Computed values

At the optB88-vdW//rev-vdW-DF2 level, the reaction Si2Cl6* → 2 SiCl3* on Ni-terminated δ-Ni2Si(100) (axes b < a < c) precovered with 13.4 Si per nm² (1.05 nm² cell) (remark: not checked against measurements; the surface itself rearranges) shows an energy change of the surface reaction, each species adsorbed on its own of -1.58 eV.
According to r2SCAN+rVV10//rev-vdW-DF2, the reaction Ru(dmbd)(CO)2* → Ru(CO)2* + dmbd* on Al/Ru-terminated RuAl(110) (dmbd: 2,3-dimethylbutadiene) (remark: this method puts whole depositions too far uphill; the slab's lower magnetic state isn't used) has an energy change of the surface reaction, each species adsorbed on its own of -0.11 eV.
At the RPBE//rev-vdW-DF2 level, dissociation of adsorbed CH₃I into CH₃* and I* on Al-terminated ZrAl₃(110) (D0₂₃ structure) (remark: not checked against measurements) shows an energy change of the surface reaction, each species adsorbed on its own of -1.80 eV.
According to PBE0-D3(BJ) on r2SCAN+rVV10 geometries, the reaction C-C + HBr → C-Br + H-C of one molecule with one C-C bond in hydrogen-containing amorphous carbon (36 at.% H, cell formula C₉₆H₅₄) (lowest found in a search over such bonds) (remark: the same calculation in r2SCAN+rVV10 missed its lab check on reaction energies; the glass is a bond-switching model; the search may have missed a lower form) has a reaction energy ΔE referenced to the isolated molecule and the bare glass, negative if favorable of -1.05 eV.
At the r2SCAN+rVV10//rev-vdW-DF2 level, the on-surface step C₆H₆* → CHCHCHCHCHCH* at Pt(111) (remark: not checked against measurements) shows an energy change of the surface reaction, each species adsorbed on its own of 0.90 eV.
At the r2SCAN+rVV10//rev-vdW-DF2 level, the reaction Al(CH3CH(CH2)CH3)* → Al* + CH3CH(CH2)CH3* on Al-terminated NiAl(100) (remark: this method puts whole depositions too far uphill) shows an energy change of the surface reaction, each species adsorbed on its own of -0.34 eV.
At the r2SCAN+rVV10//rev-vdW-DF2 level, the surface reaction HCN_ads → CH_ads + N_ads on Ir(111) with 3.9 × 10¹⁴ cm⁻² of preadsorbed N (1.03 nm² cell) (remark: not checked against measurements) shows an energy change of the surface reaction, each species adsorbed on its own of -0.40 eV.
According to PBE0-D3(BJ) on r2SCAN+rVV10 geometries, the reaction Hf-O + NH3 → Hf-NH2 + H-O of one molecule with one Hf-O bond in HfAl₂O₅ in the amorphous state (lowest found in a search over such bonds) (remark: the same calculation in r2SCAN+rVV10 missed its lab check on reaction energies; a learned potential made the glass; the search is unsure in glasses with a metal) has a reaction energy ΔE referenced to the isolated molecule and the bare glass, negative if favorable of -0.58 eV.
At the RPBE//rev-vdW-DF2 level, the reaction Al(iPr-amd)(CH3)* → Al(iPr-amd)* + CH3* on Al/Cu-terminated θ-CuAl2(101) (iPr-amd: N,N'-diisopropylacetamidinate) (remark: this method puts whole depositions too far uphill) shows an energy change of the surface reaction, each species adsorbed on its own of -0.17 eV.
According to PBE0-D3(BJ) on r2SCAN+rVV10 geometries, the reaction Si-H + CH3OH → Si-OCH3 + H2 of one molecule with one Si-H bond in hydrogenated a-Si containing 10 atomic percent hydrogen (represented by H₁₂Si₁₀₈) (at one 1.5 Å bond picked as typical, with the attacked Si bonded to H at 1.50, Si at 2.33, Si at 2.35 and Si at 2.48 Å, and the leaving H to 1 Si) (remark: the same calculation in r2SCAN+rVV10 missed its lab check on reaction energies; a learned potential made the glass; some cells of the glass have a lower form) has a net reaction energy (zero at infinitely separated molecule and glass, byproduct evolved as free gas, exothermic negative) of -0.05 eV.
According to r2SCAN+rVV10//rev-vdW-DF2, the reaction HfH(NH2)(Cp)* → HfH(NH2)* + (Cp)* on Hf/N-terminated HfN(100) (remark: this method puts whole depositions too far uphill) has an energy change of the surface reaction, each species adsorbed on its own of 0.89 eV.
According to rev-vdW-DF2//r2SCAN+rVV10, the reaction InCl3(g) → InCl2* + Cl* (dissociative adsorption) at the two atoms of one dimer (bare Si and bare Si) on otherwise Cl-saturated Si(001)(2×1) (2.36 nm² cell) (remark: not checked against measurements) has a reaction energy relative to the separated reactants of -2.67 eV.